Computed values

formula, space group, system, method, result, experiment
C3NNb2Ti2, "I4/mmm, No. 139", -, GGA-PBEsol, DOS near E_F (about ±0.4 eV) 0.319 states/eV per atom, -
Sb2Se3, "Pnma, No. 62", "2D sheet, 2-layer-thick film", PET-OMAD-S+D3(BJ) (machine-learned potential), energy of cleavage 0.8 J/m², -
L12-ordered Fe3Pt, -, -, vdW-DF-cx, DOS near E_F (about ±0.2 eV) 1.075 states/eV per atom; average Fermi velocity 2.937 10⁵ m/s; spin polarization near the Fermi level -65.47 %; largest single-site spin moment (m_max) 2.685 Bohr magnetons, "ordered moment = 2.7 μB (Cu3Au type, for Fe, 4.2 K, atomically ordered)"
BiCuOTe, "P4/nmm, No. 129", "Pt-on-Cu substitution (Pt_Cu), substituted fraction x = 1/8", GGA-PBEsol, DOS near E_F (about ±0.4 eV) 0.184 states/eV per atom, -